Computed values

cubic AlMo<sub>3</sub> [Pm-3n], (1 1 0) surface plane, outer planes as cut: Mo2/Mo2/Mo2/Al2 at depths of 0.0/0.9/1.8/2.6 Å
functional: rev-vdW-DF2
remark: not checked against measurements
workfunction: 4.20 eV

TiN(001)/a-HfO<sub>2</sub>/TiN(001) stack with 5.2 extra O atoms per nm², added F atom (bonded to 5 Ti at 2.17 to 2.38 Å; 2.3 Å into the electrode from the electrode's outer plane) at interstitial F (2.3 Å into the electrode from the electrode's outer plane) in a stack
functional: r2SCAN
remark: one small model of the interface; the stack has a lower, rebuilt form; includes a wider rearrangement of the stack; atoms move off their sites; a lower structure may be missing
q<sub>Bader</sub>(F) in the ground state: -0.88 e

dissociative ionization of gaseous AlH<sub>3</sub>(PH<sub>3</sub>) to AlH<sub>3</sub>⁺ + PH<sub>3</sub> + 2e⁻ by electron impact
functional: r²SCAN-D4//ωB97X-D3(BJ)
remark: not checked against measurements
E<sub>th</sub> (thermochemical, 0 K): 10.82 eV

CH<sub>3</sub>N(C)CH<sub>2</sub>(a) → CH<sub>3</sub>NC(a) + CH<sub>2</sub>(a) on the copper (111) surface
functional: harmonic transition-state theory on r²SCAN+rVV10//rev-vdW-DF2
remark: the same calculation in rev-vdW-DF2 missed its lab check on barriers; a stray imaginary mode, so a lower structure may lie near
log10(k<sub>f</sub>/s⁻¹) at 200 °C: 4.9
log10(k<sub>f</sub>/s⁻¹) at 300 °C: 6.4
log10(k<sub>f</sub>/s⁻¹) at 400 °C: 7.5
log10(k<sub>rev</sub>/s⁻¹) at 300 °C, per site at unit coverages: 1.6

gaseous Ru(C5H4Me)(CO)2I, from the crystal with space group P-1, 2 formula units per primitive cell
functional: rev-vdW-DF2
μ: 6.27 D
harmonic frequency of the softest vibrational mode: 23 cm-1
average length of the Ru–I bonds: 2.714 angstrom
average length of the Ru–C bonds: 2.153 angstrom

gas-phase ion-pair formation e⁻ + Al(iPr)Cl → AlCl⁻ + iPr⁺ + e⁻
functional: ωB97M-V//ωB97X-D3(BJ)
remark: not checked against measurements
E<sub>th</sub> (thermochemical, 0 K): 8.14 eV

the reaction NHNH* → 2 NH* on Mo(321)
functional: rev-vdW-DF2
remark: this method missed its lab check
activation barrier relative to the adsorbed reactant: 0.18 eV
apparent activation barrier, referenced to the gas-phase reactant: -3.41 eV

amorphous SiO<sub>2</sub> with 4.1×10¹⁴ OH/cm², reaction O-H* + HfCl4 → O-HfCl3* + HCl at a full inhibitor layer of acetic acid (bound by AcOH + OH* → C2H3O2* + H2O; 3.4 per nm²), surface cell area 1.45 nm², p = 10 Pa
functional: transition-state theory on ωB97M-V//r²SCAN+rVV10
remark: not checked against measurements; one patch of a glass that a learned potential made; the slab has a lower form; with estimated vibrations
Arrhenius activation energy at 250 °C, relative to the adsorbed state: 1.20 eV
log10(k/s⁻¹) from the adsorbed state at 250 °C: 1.6
log10 of the reaction probability per surface collision at 250 °C: -2.3

clean Ru(0001) surface, reaction MoO2Cl2 → MoOCl2* + O* at a full inhibitor layer of bis(dimethylamino)dimethylsilane (bound by SiMe2(NMe2)2 → SiC6H17N2* + ½ H2; 1.9 per nm²), supercell area of 1.57 nm²
functional: optB88-vdW//r²SCAN+rVV10
remark: not checked against measurements; the inhibitors move aside, over an unknown barrier
energy of the adsorbed products relative to the separated reactants: -1.93 eV

beta-Ga<sub>2</sub>O<sub>3</sub>, Li<sub>Ga</sub> center, Ga sublattice position coordinated by 4 O atoms, mean separation 1.84 Å, total spin magnetization 2 μB (charge state 0), 1 μB (charge state -1)
functional: DD-r²SCAN
E(-/0) - E<sub>VBM</sub>: 2.15 eV
E<sub>CBM</sub> - E(-/0): 3.39 eV

orthorhombic PdSrTl<sub>2</sub> [Cmcm], after r2SCAN structural relaxation, unit cell with a < c < b
functional: r²SCAN+SOC + Boltzmann transport with a constant mean free path
remark: not checked against measurements
orbital contribution to the transverse MR ratio (3-axis avg., B·λ = 100 T·nm): 2.7 %
orbital contribution to the transverse MR ratio (3-axis avg., B·λ = 1000 T·nm): 80 %
orbital Δρ<sub>∥</sub>/ρ<sub>0</sub> averaged over three axes at Bℓ = 100 T·nm: 0.76 %
orbital Δρ<sub>∥</sub>/ρ<sub>0</sub> averaged over three axes at Bℓ = 1000 T·nm: 13 %

AlB2-type VB2 [P6/mmm]
functional: HSE06
remark: not checked against measurements; this method has a lower state, which isn't used
combined area of the spin-up and spin-down Fermi surfaces: 40.1 Å⁻²
average Fermi velocity: 6.84 ×10⁵ m/s
DOS at E<sub>F</sub>: 0.326 states/(eV atom)

polar orthorhombic Pca2₁ ZrO<sub>2</sub> with Y on an Zr site paired with a vacant O site at the 180° domain wall on (100), with the tetragonal pattern reversed and the polar layers in register, charge +1, defect at (0, 0, 0) and (0.25, -0.25, -0.25) of the non-polar parent's cell, 3-fold O site, one defect per 51 Å² of wall
functional: LDA on r²SCAN+rVV10 geometries
remark: not checked against measurements; uncorrected for its images' field, which can attract the wall
absolute domain-to-domain energy difference of the defect: 0.101 eV

clean TiN(100) surface, reaction Ru(EtCp)2 → C14H17Ru* + H* (by C-H scission, on the surface's metal atoms; Ru(EtCp)2 = bis(ethylcyclopentadienyl)ruthenium) at a full inhibitor layer of hexanethiol (bound by HexSH → C6H13S* + ½ H2; 5.6 per nm²), supercell area of 1.78 nm²
functional: rev-vdW-DF2//r²SCAN+rVV10
remark: not checked against measurements; from a constrained structure, not a true saddle; its electronic state is in doubt
energy barrier with respect to the adsorbed state: 7.25 eV

the gas-phase oxidative addition Co(CO)3 + H2 → CoH2(CO)3
functional: r²SCAN-D4//ωB97X-D3(BJ)
remark: the same calculation in ωB97M-V missed its lab check on activation energies; a lower saddle may exist
transition-state enthalpy at 298 K (relative to the separated reactants, doublet path, step 2 of 2): 14.0 kJ/mol

HfZrO4 [P-1], Ta on Zr's site, an ordered alloy
functional: r2SCAN
remark: the spin is unsure
unpaired electron number in the q = +1 state: 0.0
unpaired electron number in the q = 0 state: 1
unpaired electron number in the q = -1 state: 2
Ta site-projected magnetic moment inside the PAW augmentation sphere, defect charge 0: 0.63 μ_B
Ta site-projected magnetic moment inside the PAW augmentation sphere, defect charge -1: 1.11 μ_B